## non-crystalline SiO₂ with 4.1 surface OH groups per square nanometer, bis(ethylcyclopentadienyl)ruthenium adsorbed on a full inhibitor layer of 1,3-dimethylimidazol-2-ylidene (bound by IMe + H* → C5H9N2*; 0.7 per nm²), cell footprint 1.45 nm²
transition-state theory on ωB97M-V//r²SCAN+rVV10 results
remark: not checked against measurements; one patch of a glass that a learned potential made; the slab has a lower form; with estimated vibrations
activation energy for molecular desorption from the Arrhenius equation at 250 °C: 1.04 eV
log10 of the rate coefficient for molecular desorption in s⁻¹ at 150 °C: 5.8
log10 of the rate coefficient for molecular desorption in s⁻¹ at 250 °C: 8.2
log10 of the rate coefficient for molecular desorption in s⁻¹ at 350 °C: 9.8

## bare Ru(0001), tetrakis(dimethylamido)hafnium adsorbed on a full inhibitor layer of 1,2,4-triazole (bound by triazole → C2H3N3*; 3.8 per nm²), less one molecule per cell,, 1.57 nm² cell
transition-state theory on rev-vdW-DF2//r²SCAN+rVV10 results
remark: not checked against measurements; it binds more strongly between the inhibitors; with estimated vibrations
activation energy for molecular desorption from the Arrhenius equation at 250 °C: 0.69 eV
log10 of the rate coefficient for molecular desorption in s⁻¹ at 150 °C: 10.9
log10 of the rate coefficient for molecular desorption in s⁻¹ at 250 °C: 12.5

## a-Si₃N₄ with 4.3 NH₂/nm² and 4.3 NH/nm², CF3C2H4SH adsorbed, cell footprint 1.16 nm²
transition-state theory on optB88-vdW//r²SCAN+rVV10 results
remark: not checked against measurements; one patch of a glass that a learned potential made; the slab has a lower form
activation energy for molecular desorption from the Arrhenius equation at 250 °C: 0.78 eV
log10 of the rate coefficient for molecular desorption in s⁻¹ at 150 °C: 8.3
log10 of the rate coefficient for molecular desorption in s⁻¹ at 250 °C: 10.1
log10 of the rate coefficient for molecular desorption in s⁻¹ at 350 °C: 11.2
log10 of the rate coefficient for molecular desorption in s⁻¹ at 450 °C: 12.1

## non-crystalline HfO₂ with 6.7 surface OH groups per square nanometer, HfI4 adsorbed on a full inhibitor layer of acetylacetone (enol) (bound by Hacac + OH* → C5H7O2* + H2O; 3.3 per nm²), less one molecule per cell,, cell footprint 1.19 nm²
transition-state theory on r²SCAN+rVV10 results
remark: not checked against measurements; one patch of a glass that a learned potential made; with estimated vibrations
activation energy for molecular desorption from the Arrhenius equation at 250 °C: 1.40 eV
log10 A (s⁻¹), molecular desorption, 250 °C: 18.5
log10 of the rate coefficient for molecular desorption in s⁻¹ at 150 °C: 1.9
log10 of the rate coefficient for molecular desorption in s⁻¹ at 250 °C: 5.1
log10 of the rate coefficient for molecular desorption in s⁻¹ at 350 °C: 7.2

## TiN(111), with a full layer of O in the places of the next N, and H on one O in three, MoOCl4 adsorbed, 0.93 nm² cell
transition-state theory on rev-vdW-DF2//r²SCAN+rVV10 results
remark: not checked against measurements; includes a rearrangement of the surface
activation energy for molecular desorption from the Arrhenius equation at 250 °C: 1.42 eV
log10 of the rate coefficient for molecular desorption in s⁻¹ at 150 °C: 1.2
log10 of the rate coefficient for molecular desorption in s⁻¹ at 250 °C: 4.5
log10 of the rate coefficient for molecular desorption in s⁻¹ at 350 °C: 6.6
log10 of the rate coefficient for molecular desorption in s⁻¹ at 450 °C: 8.2

## bare WC(0001), ending in W, MoCl5 adsorbed, 0.88 nm² cell
transition-state theory on rev-vdW-DF2//r²SCAN+rVV10 results
remark: not checked against measurements; a lower, reacted state exists; the adsorbed molecule has a nearly broken bond
activation energy for molecular desorption from the Arrhenius equation at 250 °C: 5.84 eV
log10 of the rate coefficient for molecular desorption in s⁻¹ at 150 °C: -50.8
log10 of the rate coefficient for molecular desorption in s⁻¹ at 250 °C: -37.5
log10 of the rate coefficient for molecular desorption in s⁻¹ at 350 °C: -28.5
log10 of the rate coefficient for molecular desorption in s⁻¹ at 450 °C: -22.0

## non-crystalline TiO₂ with 4.1 surface OH groups per square nanometer, tetrakis(dimethylamido)hafnium adsorbed on a full inhibitor layer of aniline (bound by aniline + OH* → C6H6N* + H2O; 2.7 per nm²), less one molecule per cell,, cell footprint 1.46 nm²
transition-state theory on rev-vdW-DF2//r²SCAN+rVV10 results
remark: not checked against measurements; one patch of a glass that a learned potential made; with estimated vibrations
activation energy for molecular desorption from the Arrhenius equation at 250 °C: 1.86 eV
log10 of the rate coefficient for molecular desorption in s⁻¹ at 150 °C: 0.8
log10 of the rate coefficient for molecular desorption in s⁻¹ at 250 °C: 5.0
log10 of the rate coefficient for molecular desorption in s⁻¹ at 350 °C: 7.9

## bare (110) face of molybdenum, MoOCl4 adsorbed on a full inhibitor layer of pyridine (bound by pyridine → C5H4N* + ½ H2; 4.6 per nm²), cell footprint 1.54 nm²
transition-state theory on r²SCAN+rVV10 results
remark: not checked against measurements; each molecule is taken to wait as the bound ion; the adsorbed precursor is ionized, so this holds only at about one per cell; with estimated vibrations
activation energy for molecular desorption from the Arrhenius equation at 400 °C: 2.71 eV
log10 A (s⁻¹), molecular desorption, 400 °C: 16.6
log10 of the rate coefficient for molecular desorption in s⁻¹ at 250 °C: -9.5
log10 of the rate coefficient for molecular desorption in s⁻¹ at 400 °C: -3.7
log10 of the rate coefficient for molecular desorption in s⁻¹ at 550 °C: 0.0

## bare (110) face of tungsten, tetrakis(dimethylamido)hafnium adsorbed on a full inhibitor layer of trichloro(propyl)silane (bound by Si(nPr)Cl3 → SiC3H7* + 3 Cl*; 1.3 per nm²), less one molecule per cell,, cell footprint 1.48 nm²
transition-state theory on rev-vdW-DF2//r²SCAN+rVV10 results
remark: not checked against measurements; the inhibitors move aside, over an unknown barrier; with estimated vibrations
activation energy for molecular desorption from the Arrhenius equation at 250 °C: 3.37 eV
log10 of the rate coefficient for molecular desorption in s⁻¹ at 150 °C: -16.5
log10 of the rate coefficient for molecular desorption in s⁻¹ at 250 °C: -8.8
log10 of the rate coefficient for molecular desorption in s⁻¹ at 350 °C: -3.6

## non-crystalline Al₂O₃ with 7.2 surface OH groups per square nanometer, Mo(CO)6 adsorbed on a full inhibitor layer of trichloro(propyl)silane (bound by Si(nPr)Cl3 + H* → SiC3H7Cl2* + HCl; 2.7 per nm²), less one molecule per cell,, cell footprint 1.11 nm²
transition-state theory on optB88-vdW//r²SCAN+rVV10 results
remark: not checked against measurements; one patch of a glass that a learned potential made; the slab has a lower form; with estimated vibrations
activation energy for molecular desorption from the Arrhenius equation at 250 °C: 0.93 eV
log10 of the rate coefficient for molecular desorption in s⁻¹ at 150 °C: 5.3
log10 of the rate coefficient for molecular desorption in s⁻¹ at 250 °C: 7.5
log10 of the rate coefficient for molecular desorption in s⁻¹ at 350 °C: 8.9

## bare (111) face of copper, tetrakis(dimethylamido)hafnium adsorbed on a full inhibitor layer of acetylacetone (enol) (bound by Hacac → C5H7O2* + ½ H2; 2.7 per nm²), cell footprint 1.48 nm²
transition-state theory on rev-vdW-DF2//r²SCAN+rVV10 results
remark: not checked against measurements; includes a rearrangement of the surface; the inhibitors move aside, over an unknown barrier; with estimated vibrations
activation energy for molecular desorption from the Arrhenius equation at 250 °C: 1.04 eV
log10 of the rate coefficient for molecular desorption in s⁻¹ at 150 °C: 9.8
log10 of the rate coefficient for molecular desorption in s⁻¹ at 250 °C: 12.2

## non-crystalline InGaZnO₄ with 6.9 surface OH groups per square nanometer, bis(ethylcyclopentadienyl)ruthenium adsorbed on a full inhibitor layer of (dimethylamino)trimethylsilane (bound by SiMe3(NMe2) + H* → SiC3H9* + C2H7N; 3.4 per nm²), less one molecule per cell,, cell footprint 1.16 nm²
transition-state theory on HSE06-D3(BJ)//r²SCAN+rVV10 results
remark: not checked against measurements; one patch of a glass that a learned potential made; the slab has a lower form; with estimated vibrations
activation energy for molecular desorption from the Arrhenius equation at 250 °C: 0.68 eV
log10 of the rate coefficient for molecular desorption in s⁻¹ at 150 °C: 10.1
log10 of the rate coefficient for molecular desorption in s⁻¹ at 250 °C: 11.7
log10 of the rate coefficient for molecular desorption in s⁻¹ at 350 °C: 12.7